compound  space group  case  theory  remark  result
lithium cobalt iridium silicide LiCoIrSi  P3m1  3/3 superlattice  GGA-PBEsol  -  electronic DOS in a window of about ±0.4 eV centered on the Fermi energy 0.533 states/eV per atom; VRH shear modulus G 124.0 GPa; Young's modulus (Voigt–Reuss–Hill average) 312.5 GPa; Poisson's ratio (Hill) 0.260; polycrystalline P-wave velocity 5.950 km/s; polycrystalline transverse sound velocity 3.388 km/s
hafnium ruthenium silicide HfRuSi  P-6m2  -  AM05  -  electronic DOS in a window of about ±0.4 eV centered on the Fermi energy 0.676 states/eV per atom
intermetallic Ni2GaSnAl  P2/c  2/2 superlattice  r²SCAN  -  electronic DOS in a window of about ±0.4 eV centered on the Fermi energy 0.234 states/eV per atom
tantalum silicide TaSi2  I4/mmm  -  WC  -  electronic DOS in a window of about ±0.4 eV centered on the Fermi energy 0.286 states/eV per atom
Mg2Pt2AlGa  P-6m2  1 + 1 superlattice  HSE12  -  electronic DOS in a window of about ±0.4 eV centered on the Fermi energy 0.236 states/eV per atom
Ba2PtCuBiSb  P-6m2  1/1 superlattice  rSCAN  -  electronic DOS in a window of about ±0.4 eV centered on the Fermi energy 0.421 states/eV per atom
AlGa  C2/m  4 + 4 superlattice  GGA-PBEsol  -  electronic DOS in a window of about ±0.4 eV centered on the Fermi energy 0.367 states/eV per atom
barium strontium nickel sulfide BaSrNi2S6  P-6m2  1/1 superlattice  OFR2  -  electronic DOS in a window of about ±0.4 eV centered on the Fermi energy 0.434 states/eV per atom
Fe6ScAlN  P4mm  1 + 1 superlattice  HLE17  -  electronic DOS in a window of about ±0.4 eV centered on the Fermi energy 0.713 states/eV per atom; DOS spin polarization near E_F -65.65 %; largest single-site spin moment (m_max) 2.537 μ_B
Fe2SiSe  Cmcm  -  GGA-PBEsol  -  electronic DOS in a window of about ±0.4 eV centered on the Fermi energy 0.894 states/eV per atom; DOS spin polarization near E_F -28.97 %; largest single-site spin moment (m_max) 1.204 μ_B
PtAuNiGa  P4/mmm  2 + 2 superlattice  HSE03  doubtful  electronic DOS in a window of about ±0.4 eV centered on the Fermi energy 0.471 states/eV per atom
TaSeS  R3m  2/2 superlattice  DFT-LDA  -  electronic DOS in a window of about ±0.4 eV centered on the Fermi energy 0.499 states/eV per atom
intermetallic AgAu  Pmma  3/3 superlattice  DFT-LDA  doubtful: the k-mesh, or the interpolation on it, may be too coarse  electronic DOS in a window of about ±0.4 eV centered on the Fermi energy 0.280 states/eV per atom
intermetallic Nb2NiRu  Pmma  2/2 superlattice  DFT-LDA  -  electronic DOS in a window of about ±0.4 eV centered on the Fermi energy 0.983 states/eV per atom
intermetallic TaWRh4Ni2  Amm2  3/3 superlattice  r²SCAN  -  electronic DOS in a window of about ±0.4 eV centered on the Fermi energy 0.624 states/eV per atom
Sc2IrNi  Fm-3m  -  r²SCAN  -  electronic DOS in a window of about ±0.4 eV centered on the Fermi energy 0.525 states/eV per atom
Sc4Mn4Si3Ge  Pm  -  r2SCAN+rVV10  -  electronic DOS in a window of about ±0.4 eV centered on the Fermi energy 0.701 states/eV per atom; DOS spin polarization near E_F -25.45 %; largest single-site spin moment (m_max) 3.708 μ_B
BaIrS2  Cmcm  -  HSE  -  electronic DOS in a window of about ±0.4 eV centered on the Fermi energy 0.332 states/eV per atom
hafnium cobalt boride HfCoB3  Cmcm  -  r2SCAN+rVV10  -  electronic DOS in a window of about ±0.4 eV centered on the Fermi energy 0.203 states/eV per atom
In2SeS  P4/mmm  1/1 superlattice  LDA (VWN)  -  electronic DOS in a window of about ±0.4 eV centered on the Fermi energy 0.443 states/eV per atom
Ba2RuNbO6  Fm-3m  -  SCAN  -  electronic DOS in a window of about ±0.4 eV centered on the Fermi energy 0.446 states/eV per atom; largest single-site spin moment (m_max) 0.000 μ_B
A15 Mo3Ga  Pm-3n  -  r²SCAN  doubtful: the k-mesh, or the interpolation on it, may be too coarse  electronic DOS in a window of about ±0.4 eV centered on the Fermi energy 0.438 states/eV per atom
intermetallic Pd2AgSn  Fm-3m  -  vdW-DF3-opt2  -  electronic DOS in a window of about ±0.4 eV centered on the Fermi energy 0.397 states/eV per atom
intermetallic Mo2Ni3Pt3  R-3m  2/2 superlattice  r²SCAN  -  electronic DOS in a window of about ±0.4 eV centered on the Fermi energy 1.239 states/eV per atom
intermetallic RhIn2  P4/mmm  -  rSCAN  -  electronic DOS in a window of about ±0.4 eV centered on the Fermi energy 0.468 states/eV per atom
intermetallic FeCo2Ni2Pt  Cm  2/2 superlattice  GGA-PBEsol  doubtful  electronic DOS in a window of about ±0.4 eV centered on the Fermi energy 1.053 states/eV per atom; DOS spin polarization near E_F -45.39 %
intermetallic Cu3Sn  P6_3/mmc  -  GGA-PBEsol  -  electronic DOS in a window of about ±0.4 eV centered on the Fermi energy 0.280 states/eV per atom
intermetallic AgNiIn2  P-6m2  -  optB86b-vdW  -  electronic DOS in a window of about ±0.4 eV centered on the Fermi energy 0.508 states/eV per atom
intermetallic La2AgAuIn6  P4mm  2/2 superlattice  HSE  doubtful: differences from other cells or methods may come from unequal k-meshes, smearings or other settings  electronic DOS in a window of about ±0.4 eV centered on the Fermi energy 0.263 states/eV per atom
Ag8InSbBi2  P-4m2  1/1 superlattice  r2SCAN+D3(BJ)-ATM  -  electronic DOS in a window of about ±0.4 eV centered on the Fermi energy 0.343 states/eV per atom
B2 IrAl  -  -  LDA+SOC  -  electronic DOS in a window of about ±0.4 eV centered on the Fermi energy 0.359 states/eV per atom
titanium cobalt silicide TiCoSi  Pnma  -  rSCAN  -  electronic DOS in a window of about ±0.4 eV centered on the Fermi energy 0.720 states/eV per atom